Compound & Space group & Theory & Incompressibility [GPa] \\
\hline
tetragonal PbGa2PdCa & I4mm & PET-OMat-S (machine-learned potential) & 53 \\